- a-InGaZnO4 at a low density of 5.24 g/cm³, O atom (neighbours Zn at 1.90 Å (which has 3 O), Ga at 1.96 Å (5 O), In at 2.23 Å (5 O), In at 2.49 Å (5 O); 3.26 Å from the defect) at an O vacancy (charge +2; the missing O was bonded to 1 Ga and 2 Zn; nearest metals Zn at 2.1 Å, Zn at 3.1 Å, Zn at 3.3 Å, Zn at 3.4 Å and In at 3.4 Å): LAK on r²SCAN geometries (remark: such values missed their lab check; a learned potential made the glass; includes a lasting rearrangement of the glass) C_Q(¹⁷O) 1.81 MHz, quadrupolar asymmetry parameter ηQ 0.41